At the r2SCAN+D3(BJ) level, Ta2ReS5Se in Cm shows a lattice constant a of 5.665 Å, a lattice constant b of 9.773 Å, a lattice constant c of 6.433 Å, a density of 7.655 g/cm³, a mean distance to the nearest neighbour of 2.421 Å and a β of the conventional cell of 106.4 °.

According to PET-MAD-S 1.6 (machine-learned potential), the (0001) surface of CuZnAs in P-3m1 (14.4 Å film) has a surface energy of 0.62 J/m2.

At the HSE06 level, a (0001)-oriented surface of Pd3Te2 in R32 (10.6 Å thick film) shows a work function of 5.18 eV.

At the r2SCAN level, the point defect Ir_Pt (site 1 of 2) in Co4Pt3Pd in P4/mmm (16.7% Ir-doped) shows a density of states within about 0.4 eV of the Fermi level of 0.863 states/eV per atom, a spin polarisation near the Fermi level of -61.67 %, a net spin moment of the cell of 19.82 μB and a largest spin moment on one atom of 2.130 μB.

According to r2SCAN+SOC, Sr8Cu7Pd in Pmm2 (pair in the middle configuration) (remark: doubtful: it includes the strain energy of another functional's geometry) has an interaction energy of the pair (negative for attraction) of 0.098 eV.

At the r2SCAN level, the point defect P_In^0 (site 2 of 3) in InAlPSb in Pmm2 (24-atom cell, μ_i = μ_i(pure element)) shows a formation energy of 2.23 eV.

At the TASK level, the point defect Mn_Pt (5-fold site) in MoPt2Si3 in Pmc2_1 (25% Mn-doped) shows a density of states within about 0.4 eV of the Fermi level of 0.234 states/eV per atom, a spin polarisation near the Fermi level of -22.81 %, a net spin moment of the cell of 3.107 μB and a largest spin moment on one atom of 3.413 μB.

At the HISS+SOC level, the (010) surface of InAl2Sb3 in Cc (6.7 Å film) shows a calculated smallest direct gap of 0.957 eV.